| compound | symmetry | system | method | remark | result |
|---|---|---|---|---|---|
| Hf2Ni3Cu4 | C2/m | - | SevenNet-l3i5 (machine-learned potential) | without LO-TO splitting | top zone-centre optical mode 355 cm-1 |
| BaBi5 | Immm | - | SevenNet-0 (machine-learned potential) | doubtful: it relaxed to a cell whose proportions differ from the given one's by over 8% | atomic volume 36.7 Å³ per atom |
| Zr4WZn3 | P4/mmm | (110) surface, 9.5 Å thick | HSE06 | doubtful: it includes the strain energy of another functional's geometry | surface formation energy 1.97 J/m² |
| BaSnF6 | Fm-3m | (001) surface, 4.5 Å thick | LDA | - | ionization potential 8.68 eV |
| Pt4In | Imma | - | r2SCAN | - | DOS within ~0.2 eV of EF 0.608 states/eV per atom |
| TiSnPt2S8 | P2/m | neutral Sn antisite on the S site (Sn_S) (site 4 of 4), 24-site supercell, all Δμ = 0 relative to the elemental phases | SCAN+rVV10 | doubtful: it includes the strain energy of another functional's geometry | defect formation energy 1.22 eV |
| Nb8RuAl3C4 | Imm2 | substitutional Ta impurity at the Nb site (Ta_Nb) (site 3 of 4), dopant: Ta, 6.25% | TASK | - | DOS within ~0.4 eV of EF 0.362 states/eV per atom |
| Hf3TaSe8 | P2/m | - | MS-B86bl | - | DOS within ~0.4 eV of EF 0.276 states/eV per atom |